With r2SCAN shifted to the HSE06 gap, we obtain for rubidium hydrogen sulphate (Pc) a refractive index along the c axis at 589 nm of 1.51, a refractive index at 589 nm normal to the bc plane of 1.52 and an index of refraction along b at a wavelength of 589 nm of 1.53. In experiments on RbHSO4 (P21/c), the refractive index is 1.473.